Computed values

Within harmonic transition-state theory on r²SCAN+rVV10//rev-vdW-DF2, the reaction Ru(tmm)(CO)3* + O* → Ru(CH2C(CH)CH2)(CO)3* + OH* on Ru(10-11) (tmm: trimethylenemethane) (remark: the same calculation in rev-vdW-DF2 missed its lab check on barriers) is found to have a log10 of the forward rate constant in s⁻¹ (200 °C, per site at unit coverages) of -0.4, a log10 of the forward rate constant in s⁻¹ (300 °C, per site at unit coverages) of 2.0, a log10 of the forward rate constant in s⁻¹ (400 °C, per site at unit coverages) of 3.7 and a log10 of the backward rate constant in s⁻¹ (300 °C, per site at unit coverages) of -0.5. Within harmonic transition-state theory on rev-vdW-DF2, the loss of one H atom from adsorbed CH$_{3}$CCH to the Mo(110) surface, leaving CH$_{2}$CCH* and H* (remark: this method missed its lab check on barriers) is found to have a log10 of the forward rate constant in s⁻¹ (200 °C) of 7.2, a log10 of the forward rate constant in s⁻¹ (300 °C) of 8.2, a log10 of the forward rate constant in s⁻¹ (400 °C) of 8.9, a log10 of the backward rate constant in s⁻¹ (300 °C, per site at unit coverages) of 8.3 and a log10 of the reaction probability per collision from the gas (300 °C) of 0.0.